Simulation summary

crystal; case; theory; remark; thermodynamic charge-state transition energy (+1/0) measured from the valence band top of 4H-SiC [eV]
Si-site P complexed with H in the vicinity of the interface between SiO2 and basal-plane 4H-SiC; depth 0.8 Å in the 4H-SiC, SiO2 on Si-face (0001), interface 1; HSE06; "one site in one model; its depth differs with its charge; this method missed its lab check"; 2.58